[PBEsol on HSE06 geometries] 4H-SiC in P63mc, vanadium (V, which isn't a vacancy) on Si's site next to a vacancy of C, 4H polytype, charge +1, spin 1, on the hexagonal site of C and the hexagonal site of Si, about C3v symmetry, nucleus: Si with 4 C at 1.88 to 1.89 Å, 3.28 Å from the atom with the most spin, mean of 3 alike (remark: the isotropic part lacks core polarization): A_iso(²⁹Si) = -9.22 MHz, ²⁹Si dipolar hyperfine coupling T (A∥ = a_iso + 2T) = -0.63 MHz
[r2SCAN ΔSCF on r2SCAN+rVV10 geometries] bare (001) surface of monoclinic ZrO₂, Cl atom (in ClMoO2; bonded to Mo) of reacted MoO2Cl2 (split into ClMoO2 (on O and Zr) and Cl (on Zr)), adsorbed at an areal density of 0.93/nm² (remark: not checked against measurements; the surface is metastable, as it has a lower form; other products may be lower): Cl 2p3/2 core-electron binding energy shift (ΔCEBE) relative to Cl bound to Mo in an isolated MoO₂Cl₂ molecule = -1.74 eV, Cl 2p3/2 CLS in the initial-state approximation, relative to Cl bonded to Mo in isolated MoO₂Cl₂ molecules = -0.27 eV, final-state effect on the Cl 2p3/2 core-electron binding energy shift from Cl bonded to Mo in gaseous MoO₂Cl₂ = -1.47 eV
[r2SCAN+rVV10] Si(100)-(2×1), with one F on each dimer atom, etch step (*Si)2(*SiF)SnF + F2(g) → (*Si)(*SiF)SnF2 + *SiF (F2 breaking the Sn-Si back bond; Sn in place of the reacting Si atom), 1.18 nm² cell: vibrational zero-point correction to the product energy with respect to the infinitely separated reactants = 0.06 eV
[r2SCAN+rVV10] hydroxylated α-Al2O3(1-102), with 4.1 terminal OH and 4.1 bridging OH per nm², after adsorbing 1.6 HF per nm², surface area of 1.22 nm² per cell (remark: the starting surface has a lower form): ⟨q_Bader⟩ before modification, surface Al sites taking up 1 added F = 2.60 e, q_Al from Bader analysis, averaged over surface Al with 1 bonded added F, after modification = 2.61 e, d_bb(Al–O), mean over intact back bonds, before modification, surface Al bonded to 1 added F = 1.969 Å, mean Al–O back-bond length after modification, intact back bonds of surface Al bonded to 1 added F = 1.934 Å
[r²SCAN] diffusion of cobalt along the Σ5 (310)[001] symmetrical tilt grain boundary in body-centered cubic niobium (remark: this method missed its lab check; metastable, as the host can rebuild around the defect): relative energy of substitutional Co, referenced to the most stable Co state there = 0.19 eV, energy difference between the Co interstitial or interstitialcy and the most stable state of Co there = 0.00 eV
[r²SCAN] wurtzite ZnO in P63mc, Al on Zn's site next to Cu on Zn's site, charge 0 (remark: such values missed their lab check, which had only other elements): initial-state chemical shift of the zinc 2p binding energy for one atom 4.3 Å from the centre of the defect, referenced to the perfect lattice = 0.24 eV, initial-state Zn 2p core-level binding-energy shift relative to the perfect crystal, averaged over 2 atoms 4.4 Å from the defect center = 0.23 eV, initial-state chemical shift of the zinc 2p binding energy for one atom 4.7 Å from the centre of the defect, referenced to the perfect lattice = -0.08 eV
[transition-state theory with Eckart tunneling on PW6B95-D3(BJ)//ωB97X-D3(BJ)] the gas-phase silylation Ni(CH2CHCH2)Cp + SiHCl3 → Ni(SiCl3)Cp + CH3CHCH2 (remark: not checked against measurements; part of the path wasn't followed, so the barrier may be higher; needs a change of spin, so may be far slower): log10 k (k in cm³ molecule⁻¹ s⁻¹, 100 °C, singlet path, high-pressure limit) = -23.3, log10 k (k in cm³ molecule⁻¹ s⁻¹, 200 °C, singlet path, high-pressure limit) = -21.5, log10 k (k in cm³ molecule⁻¹ s⁻¹, 300 °C, singlet path, high-pressure limit) = -20.3, log10 k (k in cm³ molecule⁻¹ s⁻¹, 400 °C, singlet path, high-pressure limit) = -19.5
[r2SCAN on PBEsol geometries] cubic Al in Fm3̄m, Ir randomly substituted for Al, c = 2.9/100 per lattice site: Fermi-level DOS per atom = 0.35 states/(eV atom)